formula & space group & system & functional & result \\
\hline
TaMg2N3 & C2/m & - & PBEsol & transverse speed of sound in a polycrystal 4.431 km/s; elastic Debye temperature 668.9 K \\
InGa3Sb2As2 & P3m1 & +1.2% uniaxial strain along [1-100] & r2SCAN & volume 27.5 Å³/atom \\